Formula & Space group & Case & Functional & Lowest two-atom swap energy from a machine-learned potential (MLIP-relaxed cells, no DFT relaxation) [eV] & Machine-learned potential energy difference, lowest competing ordering minus the given structure, in cells relaxed by that potential and not by DFT (smallest cells, or any size if clearly below that structure) [meV/atom] \\
\hline
YScPt2 & Pmmn & pair: Sc Y & a learned potential & -0.08 & -22 \\
MgMn7O8 & P-42m & pair: Mg Mn & a learned potential & -0.01 & 0.0 \\
K$_{3}$Sc$_{3}$Zr$_{2}$O$_{10}$ & Cmcm & pair: Sc Zr & a learned potential & 0.15 & 0.0 \\